{"formula": "Ge(100)-(2×1), with one H on each dimer atom", "case": "etch step (*Ge)2(*GeH)Ge(OCH3) + HF(g) → (*Ge)2GeF(OCH3) + *GeH2 (HF breaking the Ge-Ge dimer bond), 1.28 nm² cell", "xc": "transition-state theory on HSE06-D3(BJ)//r2SCAN+rVV10", "remark": "r2SCAN+rVV10 missed its lab check on barriers", "log10 of the reaction rate per free site in s⁻¹ from the gas phase at 1 Torr and 25 °C": -14.4, "log10 of the reaction rate per free site in s⁻¹ from the gas phase at 1 Torr and 250 °C": -6.8, "log10 of the reaction rate per free site in s⁻¹ from the gas phase at 1 Torr and 600 °C": -2.6, "common logarithm of the rate coefficient in s⁻¹ for crossing the barrier from the adsorbed state at 25 °C": -13.0, "common logarithm of the rate coefficient in s⁻¹ for crossing the barrier from the adsorbed state at 250 °C": -1.8, "common logarithm of the rate coefficient in s⁻¹ for crossing the barrier from the adsorbed state at 600 °C": 4.2}
{"formula": "slab model of the tetragonal HfO2 (101) surface (P42/nmc, free-standing, 6 cation layers)", "case": "indexed on a 3.6 × 3.6 × 5.2 Å cell, bare, doped with 1 Ta for Hf and 1 N for O per 45 Å² cell, dopants in the outermost cation layer", "xc": "r2SCAN+rVV10", "remark": "not checked against measurements; the doped film is only metastable", "dopant-induced mean bond-vector change of cation layer 1 (layers counted from the face near the dopants) [angstrom]": 0.51, "dopant-induced mean bond-vector change of cation layer 2 (layers counted from the face near the dopants) [angstrom]": 0.31, "dopant-induced mean bond-vector change of cation layer 3 (layers counted from the face near the dopants) [angstrom]": 0.13, "dopant-induced mean bond-vector change of cation layer 4 (layers counted from the face near the dopants) [angstrom]": 0.04, "dopant-induced mean bond-vector change of cation layer 5 (layers counted from the face near the dopants) [angstrom]": 0.01, "dopant-induced mean bond-vector change of cation layer 6 (layers counted from the face near the dopants) [angstrom]": 0.01}
{"formula": "metathesis reaction Pt(CH3)2F4 + Al(CH3)3 → Pt(CH3)3F3 + Al(CH3)2F in the gas phase", "xc": "ωB97M-V//ωB97X-D3(BJ)", "remark": "not checked against measurements", "H(TS) − H(separated reactants) at 298 K on the singlet (S = 0) surface [kJ/mol]": 36.5}
{"formula": "amorphous In-Ga-Zn oxide (In:Ga:Zn = 1:2:1)", "case": "Ga atom (bonded to 5 O at 1.83 to 2.05 Å), defect-free, quenched sample 5", "xc": "HSE06 on r2SCAN geometries", "remark": "such values missed their lab check; a learned potential made the glass", "⁷¹Ga quadrupolar coupling constant C_Q [MHz]": -21.6}
{"formula": "monoclinic hafnium oxide", "sg": "P21/c, #14", "case": "F_O-La_Hf pair, charge -1, spin 1/2, on the O site with 3 Hf at a mean 2.08 Å, about C1 symmetry, nucleus: Hf with 7 O at 2.07 to 2.25 Å, 3.17 Å from the atom with the most spin", "xc": "r2SCAN on HSE06 geometries", "remark": "hardly checked against measurements for such a metal; this charge is never the stable one; the orbital term is left out, and may be large; the isotropic part lacks core polarization", "Hf-177 isotropic HFCC [MHz]": -25.9, "¹⁷⁷Hf anisotropic hyperfine parameter b (A∥ = a + 2b) [MHz]": 5.55}
{"formula": "amorphous Ga-Zn oxide (Ga:Zn = 2:1)", "case": "O atom (bonded to 2 Ga and 1 Zn; 2.71 Å from the defect) at an O vacancy holding one H (charge -1; as H on metal; the missing O was bonded to 2 Ga and 1 Zn; nearest metals Ga at 1.8 Å, Ga at 1.9 Å, Ga at 3.1 Å, Ga at 3.1 Å and Zn at 3.3 Å)", "xc": "HSE06 on r2SCAN geometries", "remark": "such values missed their lab check; a learned potential made the glass; metals trap two of the electrons", "C_Q(¹⁷O) [MHz]": 6.24}
{"formula": "NH3* → NH2* + H* on Mo(110) precovered with 3.6 PF3/nm²", "case": "1.12 nm² cell", "xc": "harmonic transition-state theory on optB88-vdW//rev-vdW-DF2", "remark": "the same calculation in rev-vdW-DF2 missed its lab check on clean surfaces' barriers", "log10 of the forward rate constant in s⁻¹ at 200 °C": 4.7, "log10 of the forward rate constant in s⁻¹ at 300 °C": 6.1, "log10 of the forward rate constant in s⁻¹ at 400 °C": 7.0, "log10 of the reverse rate constant in s⁻¹ at 300 °C, per site at unit coverages": 0.0}
{"formula": "zinc-blende aluminum phosphide", "case": "point defect Ag_Al", "xc": "r2SCAN with HSE06 band edges", "remark": "less sure for a partly filled d or f shell; may be too deep", "trap level Et − Ev (+/0) [eV]": 0.36, "donor ionization energy (+/0) [eV]": 1.92}